DFT results

[HSE06 hybrid DFT] CdxZn1−xGeAs2 (x = 0.125) in No. 122, random-alloy phase: theoretical bowing constant of the band gap = 0.33 eV
[r2SCAN meta-GGA] Co3 Ni1 Si8 in No. 221, isolated In impurity (remark: it replaces Si): solution energy at the solubility limit = 1.69 eV, volume difference relative to the pure host = 10.6 Å³ per solute atom, strongest solute–vacancy binding energy among neighboring sites = 0.87 eV